Calculated properties

Q: What does HSE06 on r2SCAN+rVV10 geometries give for (Li, Al)-codoped ZnO in the rocksalt structure (25% and 25% of cation sites, respectively) (fully relaxed, single Zn₂₄Li₁₂Al₁₂O₄₈ SQS) (remark: the same calculation in r2SCAN+rVV10 missed its lab check)?
A: The energy relative to the wurtzite phase is 47.6 meV per formula unit.

Task: estimate the r2SCAN+rVV10 result for layered hexagonal (held flat) AlN with Ca on 4.17% of the cation sites and Ge on 4.17% of the cation sites (stress-free, one quasi-random Al44Ca2Ge2N48 cell) (remark: not checked against measurements).
Answer: energy relative to the wurtzite phase 242.2 meV per formula unit

Task: estimate the DFT (r2SCAN) result for calcium and niobium co-doped zinc blende GaN, 16.7 at.% Ca and 8.33 at.% Nb on the cation sublattice (fully relaxed, single Ga₃₆Ca₈Nb₄N₄₈ SQS) (remark: not checked against measurements).
Answer: energy relative to the wurtzite phase 88.9 meV per formula unit

Task: estimate the r2SCAN+rVV10 result for zinc blende ZnO with Co on 4.17% of the cation sites (stress-free, one quasi-random Zn46Co2O48 cell) (remark: not checked against measurements; a structure has almost no gap, so the k-mesh may be too coarse).
Answer: energy relative to the wurtzite phase 16.8 meV per formula unit

Q: What does DFT-LDA give for zinc and tin co-doped zinc blende GaN, 8.33 at.% Zn and 8.33 at.% Sn on the cation sublattice (fully relaxed, single Ga₄₀Zn₄Sn₄N₄₈ SQS) (remark: not checked against measurements)?
A: The energy relative to the wurtzite phase is -4.1 meV per formula unit.

Task: estimate the DFT (PBEsol) result for magnesium and tungsten co-doped GaN, hexagonal BN-like polymorph with planarity enforced, 25% and 8.33% of cation sites respectively (fully relaxed, single Ga₃₂Mg₁₂W₄N₄₈ SQS) (remark: not checked against measurements).
Answer: energy relative to the wurtzite phase 239.5 meV per formula unit

Task: estimate the DFT (PBEsol) result for gallium and gadolinium co-doped zinc blende AlN, 8.33 at.% Ga and 8.33 at.% Gd on the cation sublattice (fully relaxed, single Al₄₀Ga₄Gd₄N₄₈ SQS) (remark: not checked against measurements).
Answer: energy relative to the wurtzite phase 45.9 meV per formula unit

Task: estimate the DFT-LDA result for zinc-blende GaN doped with 18.8% Ca on the cation sublattice and compensated by 6.25% vacancies on the N sublattice (fully relaxed, single Ga₃₉Ca₉N₄₅ SQS) (remark: not checked against measurements).
Answer: energy relative to the wurtzite phase 75.4 meV per formula unit

Task: estimate the DFT-LDA result for beryllium and hafnium co-doped GaN, hexagonal BN-like polymorph with planarity enforced, 4.17% and 4.17% of cation sites respectively (fully relaxed, single Ga₄₄Be₂Hf₂N₄₈ SQS) (remark: not checked against measurements).
Answer: energy relative to the wurtzite phase 426.7 meV per formula unit

Q: What does DFT (r2SCAN) give for layered hexagonal (held flat) GaN with Zn on 25% of the cation sites and Ge on 25% of the cation sites (stress-free, one quasi-random Ga24Zn12Ge12N48 cell) (remark: not checked against measurements)?
A: The energy relative to the wurtzite phase is 463.2 meV per formula unit.

Q: What does r2SCAN+rVV10 give for (Li, Hf)-codoped AlN in the rocksalt structure (8.33% and 16.7% of cation sites, respectively) (fully relaxed, single Al₃₆Hf₈Li₄N₄₈ SQS) (remark: this method missed its lab check)?
A: The energy relative to the wurtzite phase is 151.6 meV per formula unit.

Task: estimate the DFT (PBEsol) result for gallium and yttrium co-doped AlN, hexagonal BN-like polymorph with planarity enforced, 12.5% and 12.5% of cation sites respectively (fully relaxed, single Al₃₆Ga₆Y₆N₄₈ SQS) (remark: not checked against measurements).
Answer: energy relative to the wurtzite phase 203.5 meV per formula unit

Task: estimate the DFT-LDA result for zinc and titanium co-doped Al₀.₆₇Sc₀.₃₃N, hexagonal BN-like polymorph with planarity enforced, 2.08% and 2.08% of cation sites respectively (fully relaxed, single Al₃₀Sc₁₆TiZnN₄₈ SQS) (remark: not checked against measurements).
Answer: energy relative to the wurtzite phase 20.9 meV per formula unit

Task: estimate the DFT (r2SCAN) result for lithium and titanium co-doped zinc blende AlN, 8.33 at.% Li and 16.7 at.% Ti on the cation sublattice (fully relaxed, single Al₃₆Ti₈Li₄N₄₈ SQS) (remark: not checked against measurements).
Answer: energy relative to the wurtzite phase 103.5 meV per formula unit

Q: What does DFT-LDA give for zinc blende ZnO doped with Hf on 4.17% of cation sites, charge-compensated by cation vacancies on 4.17% of cation sites (fully relaxed, single Zn₄₄Hf₂O₄₈ SQS) (remark: not checked against measurements)?
A: The energy relative to the wurtzite phase is -3.6 meV per formula unit.

Task: estimate the DFT (r2SCAN) result for zinc and germanium co-doped zinc blende GaN, 12.5 at.% Zn and 12.5 at.% Ge on the cation sublattice (fully relaxed, single Ga₃₆Zn₆Ge₆N₄₈ SQS) (remark: not checked against measurements).
Answer: energy relative to the wurtzite phase -20.2 meV per formula unit

Q: What does DFT (r2SCAN) give for calcium and germanium co-doped zinc blende GaN, 4.17 at.% Ca and 4.17 at.% Ge on the cation sublattice (fully relaxed, single Ga₄₄Ca₂Ge₂N₄₈ SQS) (remark: not checked against measurements)?
A: The energy relative to the wurtzite phase is 28.7 meV per formula unit.